- B1 YS: RPBE bulk modulus 88 GPa; vs measured: bulk modulus = 96.95 GPa